## AgAu2Sb2 [I4/mmm, #139]
PBE results
N(E) within ~0.2 eV of E_F: 0.478 states/eV per atom

## ZrNbNO3 [P21]
MACE-MPA-0 (machine-learned potential) results
remark: without LO-TO splitting
highest-frequency Γ mode without LO–TO splitting: 710 cm-1

## Hf5ZrN6 [C2/m, #12]
PET-OMAD-S (machine-learned potential) results
bulk modulus B_0: 261 GPa

## Nb4TiN5 [I4/mmm, #139]
r2SCAN results
remark: doubtful
N(E) within ~0.2 eV of E_F: 0.420 states/eV per atom